| Crystal | Symmetry | Theory | Electronic density of states near the Fermi level (within about 0.2 eV) [states/eV per atom] | Spin polarisation of the electronic states near the Fermi level [%] | Maximum spin magnetic moment on a single atom [Bohr magnetons] |
|---|---|---|---|---|---|
| SrCoPdO6 | P312 | N12 | 0.570 | -91.61 | 0.964 |